Computed values

Q: What does ωB97X-D3(BJ) give for the gas-phase oxidative addition Rh(hfac)(CO) + N2H4 → Rh(hfac)(NH2)2(CO) (hfac: hexafluoroacetylacetonate)?
A: The net charge on the Rh atom in reactant 1 by Hirshfeld partitioning is 0.31 e, the length of the reacting N–N bond in the second reactant is 1.42 Å, the Mayer bond order for the N-N bond of the second reactant that undergoes reaction is 1.08 and the Hirshfeld charge of the reacting N atom in the second reactant is -0.23 e.